Computed values

Li8Mg4Hg3ZnP8 [P-4, tetragonal]
functional: r²SCAN
modulus of rigidity (G): 43 GPa
elastic modulus: 103 GPa

Re2IrB6 [Cmcm, orthorhombic]
functional: r²SCAN
modulus of rigidity (G): 242 GPa
elastic modulus: 586 GPa